First-principles data

With r²SCAN+rVV10, we obtain for Hf0.5Zr0.5O2 (Pca2₁) doped with Ti at 6.25% of the cation sublattice (clamped to the polar phase's (111) plane at -3% biaxial strain, in its own lowest orientation, one quasi-random Hf15Zr15Ti2O64 cell) an effective coordination number of O of 3.4 and a mean bond length of O of 2.105 Å.